Computed values

Mn2InC2 (space group Cmmm, no. 65) was studied in BEEF-vdW (remark: not the ground state), where its volume equals 12 Å³/atom.